First-principles data

At the PET-OMat-S (machine-learned potential) level, Hg2Mg7ZnSe2Te8 (Cm, #8) shows an atomic volume of 32.9 Å³ per atom.
According to r²SCAN, the (101) surface of Ti4VGa3 (I4/mcm) (11.0 Å film) (remark: doubtful) has a surface energy of 2.01 J/m².
At the r²SCAN level, the (010) face of MgCdZnTe3 (Imm2, #44) (8.9 Å thin film) shows a CBM depth below vacuum of 3.41 eV.
According to LDA, TaMnPt2 (I4/mmm, #139) has a magnetic moment per atom of 0.62 μ_B/atom.
At the mBEEF level, SrLa3Li2 (P4/mmm, #123) shows a density of electronic states g(E) within roughly 0.4 eV on either side of the Fermi level of 1.459 states/eV per atom.
At the r2SCAN+SOC level, Y3In4 (R-3) shows a density of electronic states g(E) within roughly 0.4 eV on either side of the Fermi level of 0.604 states/eV per atom.
At the r²SCAN level, the (110) face of orthorhombic palladium monosilicide (8.7 Å thin film) shows a density of electronic states g(E) within roughly 0.2 eV on either side of the Fermi level of 0.286 states/eV per atom.
At the PBEsol level, AgNi2GaF8 (Cmmm, #65) (remark: doubtful: the gap is so narrow that the bands may be inverted) shows a directional harmonic mean hole mass ⟨1/m_h*⟩⁻¹ of 2.938 m_e.